Calculated properties

Crystal, Symmetry, Case, Functional, Remark, Result, expt.
CoNiAl2, #63, -, EAM (force field), without LO-TO splitting, top zone-centre optical mode 394 cm⁻¹, -
Ga3As2N, Cmc21, -, DFT (r2SCAN), doubtful: it includes the strain energy of another functional's geometry, GaN–GaAs mixing energy (P63mc endmembers as reference) 125.0 meV/atom, -
ordered MoSe1.5Te0.5, #156, biaxially strained by -3% in the (0001) plane, PBE+D3(BJ), -, a-axis length 3.231 angstrom; c-axis length 13.13 angstrom, -
WMoTe4, -, "Sb substituting for Mo in a sheet, 1 in 6", r²SCAN+rVV10, doubtful: it includes the strain energy of another functional's geometry, substitutional energy 2.73 eV, -
CdZn2O3, #36, -, DFT-PBEsol, -, calculated energy gap between occupied and unoccupied states 0.186 eV, -
ScGaO3, #155, -, DFT-PBE, doubtful, orientationally averaged effective hole mass (harmonic average) 1.435 mₑ, -
2H β-GaSe, -, "two-dimensional crystal, number of layers: 3", PBE0@PBE, -, electron affinity (EA) 3.37 eV, GaSe (phase not stated): electron affinity 3.35 eV
Ni, -, "(111) surface plane, 8.1 Å slab", WC, -, surface energy σ 2.25 J m-2, Ni (Fm-3m): mean surface energy 1.73 J/m²
Au2SO4, #70, "two-dimensional crystal, number of layers: 4", hybrid DFT (HSE06), -, calculated energy band gap 2.46 eV, -
ordered Hf0.5Zr0.5O2, #119, "(100) surface plane, 6.0 Å slab", DFT-PBEsol, -, E_vac − E_VBM 6.50 eV, -
rocksalt AlAs, -, -, LAK, -, density of states within about 0.4 eV of the Fermi energy 0.331 states/eV per atom, -
ScGe2SbTe5, #156, "As replacing Te (As_Te) (next to 3 Sb), 1 of 20 replaced", rVV10, -, a-axis length 4.240 angstrom; c-axis length 17.54 angstrom; mean distance between the dopant and its 3 nearest neighbours 2.780 angstrom; change in average atomic volume -0.515 %, -
Na5Cd2As3, #139, "Ba replacing Na (Ba_Na) (11-fold site), x_Ba = 10%", rev-vdW-DF2, -, density of states within about 0.4 eV of the Fermi energy 0.170 states/eV per atom, -
B20 MnSi, P213, "(001) surface, 6.7 Å film", DFT-PBEsol, -, density of states within about 0.2 eV of the Fermi energy 0.606 states/eV per atom; spin polarization P close to the Fermi level -35.76 %; largest on-site spin moment 2.576 μB, -
Sn2CGe, #31, "(100) surface plane, 3.9 Å slab", DFT (LDA), -, calculated energy band gap 0.76 eV, -
TaGe2Sb, #160, "(11-20) surface plane, 3.7 Å slab", DFT-PBEsol, -, calculated energy band gap 0.49 eV, -